{"formula": "interstitial H near the interface of Al2O3 on cation-terminated In0.5Ga0.5As(001)", "case": "0.6 Å into the amorphous Al2O3 from interface 1, the upper cation-terminated (001) face of In0.5Ga0.5As against Al2O3, bonded to 1 O at charge +1, bonded to 1 O at charge -1", "xc": "r2SCAN", "remark": "one site in one model; one charge is only metastable; the H stays a proton, with its electrons on the stack's own atoms; not converged with the cell's size; the same calculation in HSE06 missed its lab check", "thermodynamic charge transition level ε(+1/0) referenced to the In₀.₅Ga₀.₅As valence band maximum [eV]": 1.40}